HSE06 predicts that B6 Cs1 O12 Ta1 [R-3] has a theoretical smallest valence-to-conduction band separation at the same k-point of 6.53 eV. r2SCAN predicts that ScRh3Ir2 [P-3m1] has a formation energy per atom of -0.47 eV atom⁻¹. r2SCAN predicts that Sr2CdAl3 [R-3m] has a width of the spectral range with hyperbolic behavior of 0.00 eV, a metric chroma (C*) of 3, a lightness in CIE L*a*b* colour space of 81, a CIE a* of 3, a CIE 1976 colour parameter b* of 2 and a minimum principal-axis plasma energy ħω_p,min of 5.05 eV. rev-vdW-DF2 predicts that WB2Se3S [P3m1] has a calculated density of 6.46 g/cm^3 and an energy above the convex hull of competing phases of 37 meV/atom. r2SCAN with independent particles and r2SCAN's gap, at long wavelengths gives Rb1 S2 Sb1 [C2/c] (gap: own, wavelength: 589, thickness: 500) a long-wavelength refractive index (IPA) of 2.35 and a Δn(ω→0) in the IPA of 0.623. r2SCAN gives double perovskite Ca₂InNbO₆ an electronic part of the relative permittivity (ε_el) of 4.39, a frequency of the lowest-lying optic mode at the zone centre of 96 cm-1, a maximum phonon frequency ω_max at Γ (with NAC) of 774 cm-1 and an average frequency of the IR-active modes of 171 cm-1. r2SCAN+rVV10, from the Fermi surface gives Li1 Sn3 Sr2 [Pmmn] an average plasma frequency of 3.64 eV. r2SCAN+rVV10 gives Ba1 K2 Pb1 [P6₃/mmc] a magnetic moment per atom of 0.00 μ_B/atom. PBEsol, at 300 K with vibrations gives Ag3 Sr7 [P6₃mc] a mean atomic volume at T = 300 K from the PBEsol functional with lattice vibrations of 38.98 Å3/atom. PBEsol predicts that Hf5 O1 Pb3 [P6₃/mcm] has a formation energy per atom of -0.61 eV atom⁻¹. r2SCAN+D4 predicts that Sc2Te2ICl [P21/m] has a calculated density of 4.37 g/cm^3. a calculation of masses (PBEsol's bands fitted to HSE06's, with spin-orbit coupling) gives Ag2 Ba1 S2 [P-3m1] an assured N_v*K* for holes (HSE06) of 1.6 and an assured hole density-of-states effective mass (HSE06) of 1.05 m_0. r2SCAN predicts that ThPoO4 [P4/mmm] has a volume per atom of 14.1 Å3/atom. r2SCAN, from the optical spectrum predicts that In2 Mg1 Pd2 [P-3m1] has a Drude plasma frequency of 6.58 eV. r2SCAN+rVV10 predicts that Cl6 Sr1 Ti1 [P4₂/m] has a theoretical Kane energy E_P of the lowest direct interband transition of 0.00 eV. PBE gives Ba2 Ga1 Pt1 [Amm2] a calculated density of 6.77 g/cm^3, an energy above the convex hull of competing phases of 4 meV/atom, an energy of cohesion of 3.60 eV atom⁻¹ and a N(E_F) of 1.02 per eV per atom. r2SCAN gives Ge3 O14 Pb1 Y4 [R-3m] an electronic contribution to the dielectric constant from r2SCAN of 4.33. r2SCAN gives Mg2 Rh1 Sb1 [F-43m] a formation energy per atom of -0.28 eV atom⁻¹. HSE06 predicts that buetschliite (K₂Ca(CO₃)₂) has a static ε_r of 7.0. Boltzmann equation in PET-MAD, on a structure that the potential relaxed and DFT didn't gives SrGa2S4 [I422] (temperature: 300) a mean LTC at 300 K (phonon Boltzmann equation, machine-learned force field) of 3.16 W m-1 K-1, a κ_L along the highest-κ_L direction (BTE, MLIP, 300 K) of 6.00 W m-1 K-1, a smallest principal value of the MLIP-based BTE lattice thermal conductivity tensor at 300 K of 1.73 W m-1 K-1, a max-to-min anisotropy ratio of the phonon thermal conductivity at 300 K from BTE calculations with a machine-learned force field of 3.46, an average isotopically pure lattice thermal conductivity at 300 K (BTE, machine-learning potential) of 3.18 W m-1 K-1 and a mean ratio of phonon linewidth to phonon frequency at 300 K from the Boltzmann equation with MLIP force constants of 2.9 %. r2SCAN+rVV10 predicts that Ge1 Hf2 Te2 [R3m] has a volume per atom of 26.4 Å3/atom. r2SCAN predicts that Pr2Ti2O5S2 [I4/mmm] has a volume per atom of 15.9 Å3/atom. r2SCAN gives V4AuAlC2 [P-6m2] a magnetic moment per atom of 0.00 μ_B/atom. r2SCAN+rVV10 predicts that Ag1 Cs1 Te2 Zn1 [P2₁/c] has a theoretical smallest valence-to-conduction band separation at the same k-point of 1.34 eV. r2SCAN+rVV10 gives zircon-type scandium orthovanadate [I4₁/amd] a static ε_r of 16.9. B3LYP gives sodium dichromate(VI) [C2/m] a theoretical smallest valence-to-conduction band separation at the same k-point of 4.38 eV and a calculated density of 2.57 g/cm^3. In the lab, Na2Cr2O7 (P-1) shows a density of 2.52 g/cm³ (286 K). r2SCAN gives argentic oxide [C2] a formation energy per atom of -0.12 eV atom⁻¹. When AgO (P21/c) is measured, the formation enthalpy is -12.15 kJ/mol (298 K). r2SCAN predicts that Cl2 H1 Li1 [Pmn2₁] has a volume per atom of 17.0 Å3/atom. r2SCAN gives Ge1 La3 Se3 Sr1 [Pm-3m] a formation energy per atom of -2.03 eV atom⁻¹. r2SCAN+rVV10 with independent particles and HSE06's gap, at 589 nm predicts that SnNb2O6 [C2/c] has a Δn at 589 nm (for hν < direct E_g) of 0.340 and a sub-direct-gap refractive index n(589 nm) of 2.65. r2SCAN gives RbTi2N3 [P-3m1] a calculated density of 5.02 g/cm^3 and an energy of cohesion of 5.41 eV atom⁻¹. r2SCAN predicts that Be1 F4 In2 [P2₁/c] (no spin) has a formation energy per atom of -2.55 eV atom⁻¹.